{"formula": "the reaction H2* → 2 H* on Al-terminated Al3Ta(110) precovered with 17.2 Al per nm²", "case": "1.4 nm² cell", "xc": "optB88-vdW//rev-vdW-DF2", "remark": "not checked against measurements; a stray imaginary mode, so a lower structure may lie near", "reaction energy E_rxn, non-interacting separate adsorbates [eV]": 0.08}
{"formula": "hydroxylated α-Al2O3(0001), with 15.3 bridging OH per nm²", "case": "reaction O-H* + O-Ti(OH)3* → (O)2Ti(OH)2* + H2O (condensation; following O-H* + TiCl4 → O-TiCl3* + HCl and then O-TiCl3* + H2O → O-TiCl2(OH)* + HCl and then O-TiCl2(OH)* + H2O → O-TiCl(OH)2* + HCl and then O-TiCl(OH)2* + H2O → O-Ti(OH)3* + HCl; the grafted Ti is bonded to one O and two OH of the surface), 1.37 nm² cell", "xc": "RPBE//r²SCAN+rVV10", "remark": "not checked against measurements", "reaction energy to the separated products [eV]": 0.37, "reaction energy to the separated products, at the best site found [eV]": 0.34, "surface reaction energy before desorption of the gaseous product [eV]": 0.17, "desorption energy of the gaseous byproduct [eV]": 0.20}
{"formula": "F atom transfer from adsorbed AlClF to the Al-terminated NiAl(100) surface, leaving AlCl*", "xc": "r²SCAN+rVV10//rev-vdW-DF2", "remark": "this method puts whole depositions too far uphill", "reaction energy E_rxn, non-interacting separate adsorbates [eV]": -0.40}
{"formula": "(100) facet of HfF₄", "case": "ligand transfer F* + Al(CH3)3 → CH3* + AlF(CH3)2, which hands CH3 to a top Hf atom (originally bonded to 6 F; already with 1 CH3 in place of as many F), 1.52 nm² cell", "xc": "RPBE//r²SCAN+rVV10", "remark": "not checked against measurements; the product has a lower form", "energy change from the most tightly bound state found to the separated products [eV]": 0.67}
{"formula": "bare Nb(110)", "case": "reaction SiH2Cl2 → SiH2Cl* + Cl* (dissociative adsorption), 1.23 nm² cell", "xc": "RPBE//r²SCAN+rVV10", "remark": "not checked against measurements; other bonds change too", "E(product) − E(separated reactants) [eV]": -3.93}
{"formula": "otherwise H-covered InN(0001)", "case": "reaction GaCl3(g) + NH2* → NH(GaCl2)* + HCl(g) (exchange with a surface group; the two bonds swap partners) at a surface In atom, H on three top atoms in four, a neighbouring In bears H, 1.30 nm² cell", "xc": "HSE06-D3(BJ)//r²SCAN+rVV10", "remark": "not checked against measurements; other bonds change too; the surface rearranged as it relaxed", "net reaction energy including product desorption, from separated reactants to separated products [eV]": -0.38, "reaction energy from separated reactants to adsorbed products, before desorption [eV]": -0.65, "desorption energy E_des (gaseous product) [eV]": 0.27}
{"formula": "CF₄* → CF₃* + F* on Pt(111)", "xc": "RPBE//rev-vdW-DF2", "remark": "not checked against measurements", "reaction energy E_rxn, non-interacting separate adsorbates [eV]": 0.86}
{"formula": "the reaction Si3H8* → SiH3SiH2SiH2* + H* on Si-terminated MnP-type RhSi(011) (axes b < a < c) precovered with 4.4 CH2CHCH2 per nm²", "case": "1.58 nm² cell", "xc": "r²SCAN+rVV10//rev-vdW-DF2", "remark": "not checked against measurements; a bond is so stretched that an adsorbate may be little more than its pieces; the layer rearranges into a higher form than its reference, and a lower one may exist", "reaction energy E_rxn, non-interacting separate adsorbates [eV]": -1.70}
{"formula": "amorphous GeSe", "case": "reaction Ge-Se + NH3 → Ge-NH2 + H-Se of one molecule with one Ge-Se bond, at one 2.4 Å bond picked as typical, with the attacked Ge bonded to 2 Se and 2 Ge, and the leaving Se to 2 Ge at an angle of 94° to the bond", "xc": "r²SCAN+rVV10", "remark": "this method missed its lab check on reaction energies; a learned potential made the glass; other bonds change too", "energy of reaction from the separated gas molecule and glass, negative when energetically favored [eV]": 1.23}
{"formula": "dissociation of CH₂N* into HCN* and H* on the Al-terminated θ-CuAl₂(001) surface precovered with 8.2 N atoms/nm²", "case": "1.46 nm² cell", "xc": "RPBE//rev-vdW-DF2", "remark": "not checked against measurements; the surface itself rearranges; the layer rearranges into a higher form than its reference, and a lower one may exist; the layer rearranges into a lower form than its reference; the layer has a lower arrangement that the search missed; the search may have missed a lower arrangement of the layer; may include a further rebuilding of the surface", "reaction energy E_rxn, non-interacting separate adsorbates [eV]": 0.74}
{"formula": "elementary step Al(CH₃O)(CH₃)* → Al(CH₃)* + CH₃O* on the Al-terminated D0₂₃-ZrAl₃(110) slab", "xc": "rev-vdW-DF2", "remark": "this method puts whole depositions too far uphill", "reaction energy E_rxn, non-interacting separate adsorbates [eV]": 0.16}
{"formula": "reaction Al(Me-amd)* → Al* + Me-amd* on Al-terminated Ni2Al3(10-11)", "case": "Me-amd: N,N'-dimethylacetamidinate", "xc": "RPBE//rev-vdW-DF2", "remark": "this method puts whole depositions too far uphill", "reaction energy E_rxn, non-interacting separate adsorbates [eV]": -1.06}
{"formula": "Si₀.₅Ge₀.₅(100)(2×1) with two Cl per dimer (one on each atom)", "case": "etch step (*Si)GeCl3 + *Ge-Cl → *Si + *Ge + GeCl4(g) (GeCl4 leaving, with a neighbour's Cl; once the site has reacted with 2 Cl2), at the Ge that starts bonded to Cl at 2.18, Cl at 2.18, Cl at 2.19, Cl at 2.78 and Si at 2.53 Å, whose 2.53 Å bond breaks, 1.22 nm² cell", "xc": "RPBE//r²SCAN+rVV10", "remark": "not checked against measurements; includes the strain of a crowded layer; may include the relief of strain in an etched pit; one random arrangement of the alloy", "energy change to the adsorbed products prior to desorption [eV]": -2.41}
{"formula": "CH₂NH₂(a) → CH₂(a) + NH₂(a), RuAl(110), Al/Ru termination", "xc": "rev-vdW-DF2", "remark": "not checked against measurements", "reaction energy E_rxn, non-interacting separate adsorbates [eV]": -0.28}
{"formula": "otherwise clean GaAs(110) surface", "case": "reaction CH3* → CH2* + H* (decomposition of an adsorbed fragment; the group's H moves to a surface Ga atom that is two bonds from its site, and its C atom bonds to a surface As atom that is bonded to its site) at two bonded surface atoms (Ga-CH3 and As-H), 1.35 nm² cell", "xc": "rev-vdW-DF2//r²SCAN+rVV10", "remark": "not checked against measurements", "energy of the products relative to the reactants [eV]": 1.31}
{"formula": "CF₂C(O)CC(CF₂)O* → CF₂C(O)CC(CF)O* + F* on Al/Cu-terminated η2-CuAl(001) (axes b < c < a)", "xc": "r²SCAN+rVV10//rev-vdW-DF2", "remark": "not checked against measurements", "reaction energy E_rxn, non-interacting separate adsorbates [eV]": -1.50}